1. C40 WSi2, +1.6% uniaxial deformation along [1-100], cell otherwise fixed: PET-MAD-S 1.6 (machine-learned potential) energy relative to the unstrained cell 4.461 meV/atom, uniaxial stress, positive in tension 6.486 GPa